First-principles data

(01-12)-oriented Ga4V2O9 surface (space group P-3c1, no. 165), on: cation by r2SCAN+U (remark: with the H2O split) -> ΔΔE_ads(H2O − NH3) at a metal/metalloid ion site 0.12 eV